Calculated properties

Formula & Space group & Functional & Result \\
\hline
CePPd & P63/mmc, #194 & DFT (r2SCAN) & enthalpy of formation -1.38 eV atom⁻¹ \\
copper aluminum telluride & Pm, #6 & r²SCAN+rVV10 & enthalpy of formation -0.34 eV atom⁻¹ \\
Mg2Sb2Sr & P-3m1, #164 & r²SCAN+rVV10 & vibrational free energy at 50 K 27 meV atom⁻¹; vibrational free energy at 100 K 22 meV atom⁻¹; vibrational free energy at 200 K 0.0 meV atom⁻¹; vibrational free energy at 298 K -33 meV atom⁻¹; vibrational free energy at 600 K -178 meV atom⁻¹; vibrational free energy at 1000 K -429 meV atom⁻¹ \\
BiCaLaTe & R3m, #160 & HSE06 + spin-orbit coupling & 300 K intrinsic carrier concentration 5.7e+17 cm⁻³; 600 K intrinsic carrier concentration 6.8e+18 cm⁻³; 900 K intrinsic carrier concentration 2.1e+19 cm⁻³ \\